First-principles data

When HfZrGe2O8 (space group #82) is calculated with MACE-MPA-0 (machine-learned potential), the bulk elastic modulus is 210 GPa.
We ran PET-OMAD-S (machine-learned potential) on In2Al3As5 (space group #160) and found that its bulk elastic modulus is 61 GPa.
When Ga4TeSe2S (space group #8) is calculated with rVV10, the bulk elastic modulus is 30 GPa.
When B3N2P (space group #156) is calculated with DFT-PBEsol, the bulk elastic modulus is 253 GPa.
We ran DFT-PBEsol on GeSi3 (space group #12) and found that its bulk elastic modulus is 88 GPa.
When Hf5ZrN6O3 (space group #8) is calculated with MACE-MPA-0+D3(BJ) (machine-learned potential), the bulk elastic modulus is 192 GPa.
We ran DFT-PBE on InW3 (space group Fm-3m) and found that its bulk elastic modulus is 232 GPa.
We ran DFT-PBEsol on Sr3CaZn2N4 (space group #38) and found that its bulk elastic modulus is 75 GPa.